Simulation summary

Ba2FeTaO6 (Fm-3m)
functional: GGA-PBEsol
remark: not the ground state; without LO-TO splitting
highest Γ-point phonon frequency: 777 cm^-1

Mg₂Zn₃Te₅ (R3m)
functional: r²SCAN
remark: without LO-TO splitting
highest Γ-point phonon frequency: 291 cm^-1

MgHf₂In (Fm3̄m)
functional: PET-OMAD-S (machine-learned potential)
remark: without LO-TO splitting
highest Γ-point phonon frequency: 264 cm^-1

LiIrSe₂ (R3̄m), lattice parameters set to LiIrS₂ values
functional: MACE-MPA-0 (machine-learned potential)
remark: without LO-TO splitting
highest Γ-point phonon frequency: 266 cm^-1

LiYPdGe (F-43m)
functional: BEEF-vdW
remark: without LO-TO splitting
highest Γ-point phonon frequency: 340 cm^-1

Cu₂SnGaP₄ (I4̄)
functional: MACE-MPA-0 (machine-learned potential)
remark: without LO-TO splitting
highest Γ-point phonon frequency: 287 cm^-1

VMoSi₄C₆ (P3m1)
functional: HSE
remark: without LO-TO splitting
highest Γ-point phonon frequency: 836 cm^-1

Ta₂Nb₂AsN₃ (Pmm2), (001) in-plane biaxial strain of +1.6%, no out-of-plane cell relaxation
functional: MACE-MPA-0 (machine-learned potential)
remark: doubtful: it relaxed to a cell whose proportions differ from the given one's by over 8%; without LO-TO splitting
highest Γ-point phonon frequency: 431 cm^-1

GaAl₃AsSb₃ (Amm2), at 4 gigapascals
functional: N12
remark: without LO-TO splitting
highest Γ-point phonon frequency: 378 cm^-1

CaAg₂GeS₄ (I222), uniaxial strain ε = +1.5% along [100]
functional: r²SCAN
remark: without LO-TO splitting
highest Γ-point phonon frequency: 387 cm^-1

Mn₂FeAl (P4/mmm)
functional: MACE-MPA-0 (machine-learned potential)
remark: doubtful: it relaxed to a cell whose proportions differ from the given one's by over 8%; without LO-TO splitting
highest Γ-point phonon frequency: 323 cm^-1

WCu3 (Pm-3m)
functional: HSE03
remark: doubtful; without LO-TO splitting
highest Γ-point phonon frequency: 197 cm^-1